trigonal Ag2RhBr6 in No. 162, neutral Br vacancy (VBr), simulation box of 27 atoms by r2SCAN+rVV10 => DOS near EF (about ±0.4 eV) 0.675 states/eV per atom
Sr8ZnBi5 in I-4, neutral Zn-on-Bi antisite (site 1 of 2), 28-atom cell by r²SCAN => DOS near EF (about ±0.4 eV) 0.583 states/eV per atom